{"formula": "Al(CH3CH(CH2)CH3)3F(ads) on Al3Ti(110) (Al termination)", "xc": "rev-vdW-DF2", "shortest bond from adsorbate F to surface Al [Å]": 1.83, "longest Al-C bond length within the adsorbate [Å]": 2.05, "longest C-C bond length within the adsorbate [Å]": 1.54, "Al-F bond length within the adsorbate [Å]": 1.88}
{"formula": "Al(CH3CH(CH2)CH3)3F(ads) on RuAl(100) (Al termination)", "xc": "rev-vdW-DF2", "shortest bond from adsorbate F to surface Al [Å]": 1.84, "longest Al-C bond length within the adsorbate [Å]": 2.04, "longest C-C bond length within the adsorbate [Å]": 1.54, "Al-F bond length within the adsorbate [Å]": 1.87}
{"formula": "WF6 adsorbed on amorphous Al2O3 with 7.2 F per nm²", "case": "coverage 0.90 per nm², intact", "xc": "r2SCAN+rVV10", "remark": "one small patch, and a learned potential made the glass; the surface is metastable, as it has a lower form; a bond of the surface opens", "shortest bond from adsorbate F to surface Al [Å]": 1.74, "shortest bond from adsorbate W to surface O [Å]": 1.79, "largest change in W-F bond length on adsorption [Å]": 0.281}
{"formula": "HF adsorbed on bare AlN(10-10)", "case": "coverage 1.08 per nm², reacted: split into F (on Al) and H (on N), 1 F-H bond opened", "xc": "r2SCAN+rVV10", "shortest bond from adsorbate F to surface Al [Å]": 1.67, "shortest bond from adsorbate H to surface N [Å]": 1.02}
{"formula": "Al(C2H5)3F/Al3Ta(110) (Al-terminated)", "xc": "rev-vdW-DF2", "shortest bond from adsorbate F to surface Al [Å]": 1.83, "longest Al-C bond length within the adsorbate [Å]": 2.04, "longest C-C bond length within the adsorbate [Å]": 1.54, "Al-F bond length within the adsorbate [Å]": 1.89}